Computed values

## (10-12)-oriented Sr2PtCuP2 surface (P-6m2, No. 187), CuP termination above 2 Sr
r2SCAN results
vacuum work function: 3.11 eV

## (10-1)-oriented MgSc5N6 surface (C2/m, No. 12), MgSc5N6 termination above MgSc5N6
r2SCAN results
vacuum work function: 4.56 eV

## (101)-oriented stannite-type Cu2FeSnSe4 surface, Se termination above Cu
r2SCAN results
vacuum work function: 6.05 eV

## (010)-oriented Ba2SnTe5 surface (Pnma, No. 62), Te termination above Te
r2SCAN+rVV10 results
vacuum work function: 5.79 eV

## (10-10)-oriented ErAl2Ge2 surface (P-3m1, No. 164), AlGe termination above AlGe
r2SCAN results
vacuum work function: 4.62 eV

## (001)-oriented Er2RuIn surface (P4/mmm, No. 123), Er termination above Ru
r2SCAN results
vacuum work function: 2.88 eV

## (011)-oriented LiB13C2 surface (Imma, No. 74), Li termination above 2 B
r2SCAN results
vacuum work function: 4.89 eV

## (010)-oriented La6As5Se surface (C2/m, No. 12), La2As2 termination above La2As2
r2SCAN+rVV10 results
vacuum work function: 3.14 eV

## (001)-oriented ScAgInSn surface (Pmmm, No. 47), ScSn termination above AgIn
r2SCAN results
vacuum work function: 3.64 eV

## (101)-oriented PrRhGe3 surface (I4mm, No. 107), half a layer of Pr termination above Ge
r2SCAN results
vacuum work function: 3.26 eV

## (11-20)-oriented Sc3PdPt2In3 surface (P-62m, No. 189), 2 Sc termination above In
r2SCAN results
vacuum work function: 3.81 eV

## (110)-oriented eta-Ti3Cu3O surface, Cu termination above 2 Ti
r2SCAN results
vacuum work function: 3.82 eV

## (001)-oriented Sr3Pt2O6 surface (C2/c, No. 15), O termination above SrPt
r2SCAN results
vacuum work function: 3.72 eV

## (20-1)-oriented AgCu3F6 surface (C2/m, No. 12), 2 F termination above F, pattern: 2 of 2 that end so
r2SCAN results
vacuum work function: 4.97 eV

## A15 V3Ge (Pm-3n), (110) surface, ending in V over V and V
r2SCAN results
vacuum work function: 3.73 eV

## Ta2V2C3 (C2/m), (100) surface, ending in C over Ta
r2SCAN results
vacuum work function: 5.66 eV